First-principles data

Calculations on the (001) facet of W4GaS8 [F-43m] (film thickness 9.8 Å) with PBE yield a density of states within about 0.2 eV of the Fermi energy of 0.359 states/eV per atom.
Calculations on the (001) facet of eta-AuSn4 [Ccce] (film thickness 10.0 Å) with PBE (remark: doubtful) yield a density of states within about 0.2 eV of the Fermi energy of 0.463 states/eV per atom.
Calculations on the (11-20) surface of In2GaTe2Se [P3m1] (6.3 Å film) with PBEsol yield a density of states within about 0.2 eV of the Fermi energy of 0.188 states/eV per atom.
With LDA, we obtain for a (100) film of NbWGe2Si2 (about 12 Å thick (on the ordered crystal's own axes), with Pt for the outermost Ge) a density of states within about 0.2 eV of the Fermi energy of 0.495 states/eV per atom.
With LDA (VWN), we obtain for the (001) facet of rock-salt InN (film thickness 9.4 Å) (remark: doubtful) a density of states within about 0.2 eV of the Fermi energy of 0.120 states/eV per atom.
With WC, we obtain for the (111) facet of bcc W (film thickness 10.9 Å) a density of states within about 0.2 eV of the Fermi energy of 0.468 states/eV per atom.
Calculations on CoAl2 [I4/mmm] with WC yield a density of states within about 0.2 eV of the Fermi energy of 0.468 states/eV per atom and an average electron speed at the Fermi level of 3.332 10⁵ m/s.
Calculations on PdPtSbSn [P3m1] with PBEsol yield a density of states within about 0.2 eV of the Fermi energy of 0.432 states/eV per atom and an average electron speed at the Fermi level of 7.190 10⁵ m/s.
Calculations on the (010) facet of MoAl2 [Cmmm] (film thickness 18.2 Å) with r²SCAN yield a density of states within about 0.2 eV of the Fermi energy of 0.738 states/eV per atom.
With PBEsol, we obtain for the (010) surface of W2GeSi3 [Amm2] (4.6 Å film) (remark: doubtful) a density of states within about 0.2 eV of the Fermi energy of 0.786 states/eV per atom.
With PBE, we obtain for the (101) facet of TiV4Si3 [I4/mcm] (film thickness 4.2 Å) a density of states within about 0.2 eV of the Fermi energy of 0.963 states/eV per atom.
With r2SCAN+SOC, we obtain for a (010)-oriented film of LaPt2GeSi (t_film ≈ 11 Å, surface ∥ parent {100}_tet) a density of states within about 0.2 eV of the Fermi energy of 0.403 states/eV per atom.
Calculations on the (110) surface of TiTaRe2 [Fm-3m] (4.5 Å film) with r²SCAN yield a density of states within about 0.2 eV of the Fermi energy of 1.152 states/eV per atom.
With PW91, we obtain for a (010)-oriented film of WMoSi4 (film thickness ca. 8 Å, Miller indices {001} in the underlying tetragonal lattice, Al substitution at the outermost Si positions) (remark: doubtful) a density of states within about 0.2 eV of the Fermi energy of 0.764 states/eV per atom.
Calculations on a 2D slab of NbWS4 [Cm] (1L nanosheet) with LDA yield a density of states within about 0.2 eV of the Fermi energy of 0.497 states/eV per atom.
With PBE, we obtain for a (001)-oriented film of NbC (around 9 angstroms thick, outermost niobium swapped out for hafnium) a density of states within about 0.2 eV of the Fermi energy of 0.277 states/eV per atom.
Calculations on the (100) facet of InBi [P4/nmm] (film thickness 12.4 Å) with PW91 yield a density of states within about 0.2 eV of the Fermi energy of 0.567 states/eV per atom.
When Ni3Fe (Cu3Au type (L1_2), Pm-3m) is measured, the ordered moment is 2.97 μB (for Fe, 298 K, neutron diffraction and magnetization). With PBE, we obtain for Ni3Fe [Pmmn] a density of states within about 0.2 eV of the Fermi energy of 0.901 states/eV per atom, a DOS spin polarization near EF of -63.15 % and a largest on-site spin moment of 2.809 μB.
With LDA, we obtain for the (11-20) surface of CoNiSi4 [R-3m] (5.6 Å film) a density of states within about 0.2 eV of the Fermi energy of 0.562 states/eV per atom.
Calculations on the (001) facet of MnP-type PdGe (film thickness 9.5 Å) with PBE yield a density of states within about 0.2 eV of the Fermi energy of 0.520 states/eV per atom.
Calculations on the (111) facet of In [Im-3m] (film thickness 9.7 Å) with PBEsol (remark: doubtful) yield a density of states within about 0.2 eV of the Fermi energy of 0.415 states/eV per atom.
Calculations on a 2D slab of ZrSeTe [P3m1] (1L nanosheet) with BLYP yield a density of states within about 0.2 eV of the Fermi energy of 0.257 states/eV per atom.
With LDA, we obtain for the (100) facet of Nb2W2Mo [C2/m] (film thickness 12.9 Å) a density of states within about 0.2 eV of the Fermi energy of 0.626 states/eV per atom.
With LDA, we obtain for the (100) surface of MgAl2 [Cmcm] (8.3 Å film) (remark: doubtful) a density of states within about 0.2 eV of the Fermi energy of 0.363 states/eV per atom.